In9Y2Ca in P4/mmm
functional: DFT (r2SCAN)
a: 4.636 angstrom
lattice constant c: 13.92 angstrom

In5Y4La in P4/mmm, yttrium-site hafnium (site 1 of 2), substitution level 1/16
functional: DFT (r2SCAN)
a: 3.743 angstrom
lattice constant c: 19.29 angstrom
average distance from the impurity site to the 8 nearest atoms: 3.111 angstrom
relative change in mean atomic volume: -1.100 %

Ga4As3Sb in C2221, arsenic-site silicon (site 1 of 2), substitution level 1/12
functional: DFT (r2SCAN)
a: 11.54 angstrom
b: 11.57 angstrom
lattice constant c: 5.777 angstrom
average distance from the impurity site to the 4 nearest atoms: 2.402 angstrom
relative change in mean atomic volume: -0.365 %

In3Cu2 in P-3m1
functional: DFT (r2SCAN)
a: 4.500 angstrom
lattice constant c: 5.487 angstrom

Ge5Si9C2 in Pm, silicon-site aluminum (site 4 of 9), substitution level 1/18
functional: DFT (r2SCAN)
a: 6.465 angstrom
b: 3.695 angstrom
lattice constant c: 12.40 angstrom
average distance from the impurity site to the 4 nearest atoms: 2.403 angstrom
relative change in mean atomic volume: 0.590 %

SnZnKCs in P21/m, tin-site silicon, substitution level 1/8
functional: DFT-PBEsol
a: 6.449 angstrom
b: 6.376 angstrom
lattice constant c: 7.675 angstrom
average distance from the impurity site to the 2 nearest atoms: 2.345 angstrom
relative change in mean atomic volume: -1.627 %

geikielite (TiMgO3), titanium-site cadmium, 12.5% Cd-doped
functional: hybrid DFT (HSE06)
a: 5.080 angstrom
lattice constant c: 13.97 angstrom
average distance from the impurity site to the 6 nearest atoms: 2.173 angstrom
relative change in mean atomic volume: 2.265 %

LaPtSb in P63/mmc
functional: DFT-PBEsol
remark: doubtful: the cell's symmetry or starting geometry may have kept it from a lower structure
a: 4.553 angstrom
lattice constant c: 8.221 angstrom

Cd3Mg2S5 in R3m, magnesium-site copper (site 1 of 2), substitution level 1/8
functional: DFT (r2SCAN)
a: 4.091 angstrom
lattice constant c: 49.74 angstrom
average distance from the impurity site to the 4 nearest atoms: 2.346 angstrom
relative change in mean atomic volume: -1.085 %

Zn5HgSe6 in P1, zinc-site copper (site 1 of 5), substitution level 1/20
functional: DFT (r2SCAN)
a: 4.027 angstrom
b: 6.664 angstrom
lattice constant c: 10.76 angstrom
average distance from the impurity site to the 4 nearest atoms: 2.420 angstrom
relative change in mean atomic volume: -0.554 %

CsReF8 in P4/nmm
functional: hybrid DFT (HSE06)
a: 7.972 angstrom
lattice constant c: 5.394 angstrom

PdZrSi in P-62m
functional: DFT (r2SCAN)
a: 6.640 angstrom
lattice constant c: 3.884 angstrom
ρ: 7.583 g/cm³
average distance from each atom to its closest neighbor: 2.601 angstrom
minimum atomic pair distance r_min: 2.519 angstrom

NiAs-type CuSn, copper-site iron, substitution level 1/16
functional: DFT (r2SCAN)
a: 4.132 angstrom
lattice constant c: 5.029 angstrom
average distance from the impurity site to the 8 nearest atoms: 2.646 angstrom
relative change in mean atomic volume: -0.029 %

W2S3Se in P21/m
functional: r2SCAN+D3(BJ)
a: 5.539 angstrom
b: 3.201 angstrom
lattice constant c: 12.63 angstrom
interaxial angle β in the conventional cell: 90.44 deg

GaIn6N7 in R-3, indium-site mercury, substitution level 1/12
functional: DFT (r2SCAN)
a: 8.677 angstrom
lattice constant c: 8.027 angstrom
average distance from the impurity site to the 6 nearest atoms: 2.432 angstrom
relative change in mean atomic volume: 1.845 %

In7NP6 in Cm, indium-site silicon (site 3 of 7), substitution level 1/21
functional: DFT (r2SCAN)
a: 7.062 angstrom
b: 4.077 angstrom
lattice constant c: 23.46 angstrom
average distance from the impurity site to the 4 nearest atoms: 2.291 angstrom
relative change in mean atomic volume: -1.043 %